Computed values

Formula; Symmetry; Method; Optical reflectivity at a wavelength of 589 nm [%]; Index of refraction at 589 nm; k at 589 nm; k at 193 nm
Sc-Pt-Hg compound ScPt2Hg; P4/mmm, No. 123; PBEsol; 52.46; 3.859; 2.977; 1.831